Calculated properties

A vacant O site paired with a H interstitial defect (Va_O–Hᵢ) in ferroelectric orthorhombic hafnium dioxide (defect charge -3, O site with CN = 3, C1 point symmetry) was studied in RPBE at r2SCAN's lattice (remark: the structure may be metastable in r2SCAN), where its mean distance from H to 2 Hf neighbours (for the defect's H) equals 1.898 Å.